{"formula": "Ba₂ZnBiSb", "sg": "Ima2, No. 46", "case": "+1.2% (100) biaxial strain", "xc": "DFT-LDA", "effective mass of electrons [m0]": 0.76}
{"formula": "SnPBr", "sg": "P3m1, No. 156", "xc": "rVV10", "remark": "doubtful", "effective mass of electrons [m0]": 0.33}
{"formula": "Bi₂SeTe₂", "case": "2D sheet, uniaxial strain εyy = -2%, y in-plane and ⊥ shortest lattice vector", "xc": "r²SCAN", "effective mass of electrons [m0]": 0.12}
{"formula": "GeSiN₂O", "sg": "P2₁, No. 4", "xc": "GGA-PBEsol", "effective mass of electrons [m0]": 0.42}
{"formula": "ScInN2", "sg": "P4/mmm", "case": "+1.5% uniaxial strain along [001], other dimensions held", "xc": "GGA-PBE", "remark": "doubtful: the gap is so narrow that the bands may be inverted", "effective mass of electrons [m0]": 0.08}
{"formula": "Sn₂BiNbO₆", "sg": "Amm2, No. 38", "xc": "GGA-PBEsol", "remark": "doubtful", "effective mass of electrons [m0]": 0.82}
{"formula": "ordered Sc₀.₁₂₅Ga₀.₃₇₅Al₀.₅N", "sg": "Pm, No. 6", "xc": "GGA-PBE", "effective mass of electrons [m0]": 0.27}
{"formula": "LaLuAl₂O₆", "sg": "Pm, No. 6", "xc": "mBJ", "effective mass of electrons [m0]": 1.24}
{"formula": "ordered InSe₀.₅S₀.₅", "sg": "P6̄m2, No. 187", "xc": "rev-vdW-DF2", "effective mass of electrons [m0]": 0.09}
{"formula": "ordered ScIn₀.₅Al₀.₅O₃", "sg": "P6̄m2, No. 187", "case": "in the Sc₂GaAlO₆ lattice", "xc": "r²SCAN", "effective mass of electrons [m0]": 0.67}
{"formula": "MgCO3", "sg": "Pnma", "xc": "GGA-PBE", "effective mass of electrons [m0]": 1.91}
{"formula": "ordered ScGa₀.₅Al₀.₅O₃", "sg": "P6̄m2, No. 187", "case": "-1.2% (0001) biaxial strain", "xc": "GGA-PBEsol", "effective mass of electrons [m0]": 0.56}
{"formula": "AsAl2BN4", "sg": "Cm", "xc": "r²SCAN+rVV10", "effective mass of electrons [m0]": 1.10}
{"formula": "K3NbO8", "sg": "I-42m", "xc": "GGA-PBEsol", "effective mass of electrons [m0]": 2.14}
{"formula": "ordered In₀.₂₅Ga₀.₅Al₀.₂₅As", "sg": "Cm, No. 8", "case": "-1.5% strain applied along the [001] axis", "xc": "TASK", "effective mass of electrons [m0]": 0.19}
{"formula": "ordered Mg₀.₅Cd₀.₂₅Hg₀.₂₅Te", "sg": "Cm, No. 8", "case": "+1% (010) biaxial strain", "xc": "GGA-PBE", "effective mass of electrons [m0]": 0.10}